Task: estimate the r2SCAN+rVV10 result for one Ne atom in a-SiO2 (diffusion bottleneck of a single cell, in an Si7O7 ring, centered 2.05 Å from the closest atom of the guest-free glass, closest contact d(Ne–O) = 2.49 Å) (remark: a learned potential made the glass).
Answer: jump length across the barrier 5.1 Å, maximum net host-atom displacement Δr_max for the jump 0.1 Å, activation energy for that single hop out of the shallower well (coarser computational settings) 0.33 eV and diffusion barrier of that individual hop from its more stable site, with coarser settings 0.40 eV

Task: estimate the r2SCAN+rVV10 result for one HF molecule in hydrogenated amorphous silicon carbonitride (SiCN:H) with 21% H (modelled as Si46N32C26H28) (at one cell's bottleneck, in a ring of 10 Si, 4 C and 6 N atoms, centred 2.23 Å from the nearest atom of the undisturbed glass, closest contact H to H 2.03 Å) (remark: the glass is a bond-switching model; for the intact gas, which may also react with the glass).
Answer: jump length across the barrier 1.4 Å, maximum net host-atom displacement Δr_max for the jump 0.3 Å, activation energy for that single hop out of the shallower well (coarser computational settings) 0.01 eV and diffusion barrier of that individual hop from its more stable site, with coarser settings 0.20 eV

Task: estimate the r2SCAN+rVV10 result for one Ar atom in phosphosilicate glass with one P to eight Si (modelled as Si32P4O74) (at one cell's bottleneck, in a ring of 7 Si, 2 P and 9 O atoms, centred 1.83 Å from the nearest atom of the undisturbed glass, closest contact Ar to O 2.58 Å) (remark: the glass is a bond-switching model).
Answer: jump length across the barrier 4.0 Å, maximum net host-atom displacement Δr_max for the jump 0.7 Å, activation energy for that single hop out of the shallower well (coarser computational settings) 0.24 eV and diffusion barrier of that individual hop from its more stable site, with coarser settings 1.13 eV

Q: What does r2SCAN+rVV10 give for one N2 molecule in amorphous Si36N22C28H54 (SiCN:H, [H] = 39 at.%) (bottleneck geometry for a single cell: centre to nearest atom of the empty glass 2.04 Å, shortest guest–glass separation N···H 2.09 Å) (remark: the glass is a bond-switching model; the top is approximate, as no saddle converged)?
A: The jump length across the barrier is 9.0 Å, the maximum net host-atom displacement Δr_max for the jump is 1.9 Å, the activation energy for that single hop out of the shallower well (coarser computational settings) is 0.56 eV and the diffusion barrier of that individual hop from its more stable site, with coarser settings is 0.57 eV.

Q: What does r2SCAN+rVV10 give for one Kr atom in a-Si4O5N2 (closest guest–host pair Kr···O at 2.53 Å, in one cell's bottleneck, bounded by a ring of 8 Si, 4 N and 4 O and centred 1.77 Å from the nearest atom of the glass without the guest) (remark: a learned potential made the glass)?
A: The jump length across the barrier is 5.1 Å, the maximum net host-atom displacement Δr_max for the jump is 0.4 Å, the activation energy for that single hop out of the shallower well (coarser computational settings) is 2.23 eV and the diffusion barrier of that individual hop from its more stable site, with coarser settings is 3.61 eV.

Q: What does r2SCAN+rVV10 give for one NH3 molecule in amorphous hydrogenated silicon carbide (a-SiC:H) containing 42 at.% hydrogen (Si40C44H60 model) (diffusion bottleneck in a single cell, Si9C9 ring, centred 1.63 Å from the closest atom of the pristine glass, closest contact H···H at 1.81 Å) (remark: the glass is a bond-switching model)?
A: The jump length across the barrier is 4.0 Å, the maximum net host-atom displacement Δr_max for the jump is 1.5 Å, the activation energy for that single hop out of the shallower well (coarser computational settings) is 0.45 eV and the diffusion barrier of that individual hop from its more stable site, with coarser settings is 1.36 eV.

Q: What does r2SCAN+rVV10 give for one H2O molecule in organosilicate glass (SiCOH) with CH3/Si = 1/3 (Si30C10O55H30 model) (diffusion bottleneck of a single cell, in an Si13O13 ring, centered 1.35 Å from the closest atom of the guest-free glass, closest contact d(H–O) = 1.80 Å) (remark: the glass is a bond-switching model; one of the path's saddles is unconfirmed, so the barrier may be too low; a lower path may be missing)?
A: The jump length across the barrier is 2.5 Å, the maximum net host-atom displacement Δr_max for the jump is 2.0 Å, the activation energy for that single hop out of the shallower well (coarser computational settings) is 0.05 eV and the diffusion barrier of that individual hop from its more stable site, with coarser settings is 0.24 eV.

Q: What does r2SCAN+rVV10 give for one HF molecule in organosilicate glass (SiCOH) with two methyl groups to three Si (modelled as Si27C18O45H54) (at one cell's bottleneck, centred 2.43 Å from the nearest atom of the undisturbed glass, closest contact H to H 2.20 Å) (remark: the glass is a bond-switching model; a lower path may be missing)?
A: The jump length across the barrier is 2.0 Å, the maximum net host-atom displacement Δr_max for the jump is 0.5 Å, the activation energy for that single hop out of the shallower well (coarser computational settings) is 0.05 eV and the diffusion barrier of that individual hop from its more stable site, with coarser settings is 0.10 eV.

Q: What does r2SCAN+rVV10 give for one CH4 molecule in H-free amorphous silicon oxycarbide with 9 at.% C (Si42C10O64 model) (diffusion bottleneck of a single cell, in an Si7O7 ring, centered 2.31 Å from the closest atom of the guest-free glass, closest contact d(H–O) = 2.12 Å) (remark: the glass is a bond-switching model)?
A: The jump length across the barrier is 7.7 Å, the maximum net host-atom displacement Δr_max for the jump is 0.2 Å, the activation energy for that single hop out of the shallower well (coarser computational settings) is 1.28 eV and the diffusion barrier of that individual hop from its more stable site, with coarser settings is 1.71 eV.

Q: What does r2SCAN+rVV10 give for one He atom in a-AlN (at the bottleneck of one cell, in a ring of 4 Al and 4 N atoms, centered 1.69 Å from the nearest atom of the unperturbed glass, shortest contact He–Al 1.80 Å) (remark: a learned potential made the glass; bonds of the glass change; counted from a lower form of the glass)?
A: The jump length across the barrier is 2.5 Å, the maximum net host-atom displacement Δr_max for the jump is 0.3 Å, the activation energy for that single hop out of the shallower well (coarser computational settings) is 0.32 eV and the diffusion barrier of that individual hop from its more stable site, with coarser settings is 1.13 eV.

Q: What does r2SCAN+rVV10 give for one H2O molecule in amorphous Al2SiO5 (at one cell's bottleneck, in a ring of 4 Al, 2 Si and 6 O atoms, centred 1.54 Å from the nearest atom of the undisturbed glass, closest contact H to O 1.48 Å) (remark: a learned potential made the glass; bonds of the glass change; for the intact gas, which may also react with the glass; a lower path may be missing)?
A: The jump length across the barrier is 3.5 Å, the maximum net host-atom displacement Δr_max for the jump is 0.6 Å, the activation energy for that single hop out of the shallower well (coarser computational settings) is 0.35 eV and the diffusion barrier of that individual hop from its more stable site, with coarser settings is 1.08 eV.

Q: What does r2SCAN+rVV10 give for one Kr atom in amorphous SiOCN network in which 11% of the atoms are hydrogen (simulation cell Si40O40N18C10H14) (at the bottleneck in one glass model, encircled by 9 Si, 2 C, 4 N and 3 O atoms, centred 1.82 Å from the closest atom of the undistorted host, tightest contact 2.44 Å from guest Kr to host H) (remark: the glass is a bond-switching model)?
A: The jump length across the barrier is 8.5 Å, the maximum net host-atom displacement Δr_max for the jump is 0.4 Å, the activation energy for that single hop out of the shallower well (coarser computational settings) is 1.61 eV and the diffusion barrier of that individual hop from its more stable site, with coarser settings is 2.10 eV.

Q: What does r2SCAN+rVV10 give for one Ne atom in hydrogenated amorphous silicon, with 10% H (modelled as H12Si108) (at one cell's bottleneck, in a ring of 11 Si atoms, centred 1.47 Å from the nearest atom of the undisturbed glass, closest contact Ne to H 2.11 Å) (remark: a learned potential made the glass; the top is approximate, as no saddle converged)?
A: The jump length across the barrier is 6.1 Å, the maximum net host-atom displacement Δr_max for the jump is 0.5 Å, the activation energy for that single hop out of the shallower well (coarser computational settings) is 0.76 eV and the diffusion barrier of that individual hop from its more stable site, with coarser settings is 1.29 eV.

Q: What does r2SCAN+rVV10 give for one He atom in amorphous Si28B6P4O75 (BPSG, 3 B : 2 P : 14 Si) (at the bottleneck window of one cell, a ring made up of 4 Si, 1 B, 2 P and 7 O, centered 2.03 Å from the nearest atom of the guest-free glass, shortest contact r(He···O) = 2.33 Å) (remark: the glass is a bond-switching model)?
A: The jump length across the barrier is 2.8 Å, the maximum net host-atom displacement Δr_max for the jump is 0.3 Å, the activation energy for that single hop out of the shallower well (coarser computational settings) is 0.04 eV and the diffusion barrier of that individual hop from its more stable site, with coarser settings is 0.30 eV.

Q: What does r2SCAN+rVV10 give for one NH3 molecule in amorphous Si36F8O68 representing fluorosilicate glass (SiOF) with 7 at.% F (diffusion bottleneck of a single cell, in an Si8O8 ring, centered 2.28 Å from the closest atom of the guest-free glass, closest contact d(H–O) = 2.07 Å) (remark: the glass is a bond-switching model)?
A: The jump length across the barrier is 3.2 Å, the maximum net host-atom displacement Δr_max for the jump is 0.3 Å, the activation energy for that single hop out of the shallower well (coarser computational settings) is 0.22 eV and the diffusion barrier of that individual hop from its more stable site, with coarser settings is 0.53 eV.